DFT results

Compound & Case & Theory & Remark & Result \\
\hline
aqueous-phase scission of the germanium–silicon bond in GeH$_{3}$-SiH$_{3}$ (a molecular model for SiGe) by the NH$_{2}$O⁻ ion & 3 further explicit waters, etchant at 1 mol/L, direct path with no adduct & ωB97M-V/SMD//B3LYP-D4 & this method missed its lab check; no saddle was found, so a constrained structure stands in for it & electronic energy of transition state 1 (Ge–Si → Ge–O exchange) vs. separated reactants 58.0 kJ/mol \\
aqueous-phase Si–H scission by OH⁻ in the Si(SiH$_{3}$)$_{2}$(OH)-H cluster model of Si & 3 further explicit waters, etchant at 1 mol/L, associative path & ωB97M-V/SMD//B3LYP-D4 & this method missed its lab check; no saddle was found, so a constrained structure stands in for it & electronic energy of TS1 (Si–O bond formation) relative to the isolated reactants -39.1 kJ/mol; E$_{el}$(TS2, Si–H cleavage) − E$_{el}$(separated reactants) -22.6 kJ/mol \\